compound, space group, functional, remark, electron effective mass [m₀]
Mg4Bi6O13, Amm2, LDA, -, 0.61
Bi4As2S3, P-3m1, sX-LDA, -, 0.12
BaSrI₃Cl, #160, GGA-PBEsol, -, 0.63
CsBa2TaO5, Immm, GGA-PBEsol, -, 0.96
TlHSe, I4mm, LDA, -, 0.26
LiHf₂N₃, #164, r²SCAN, -, 0.64
Ir2BiSbP2, P21, GGA-PBEsol, -, 0.36
HfTi₂SnC₄, #156, HSE, doubtful, 0.89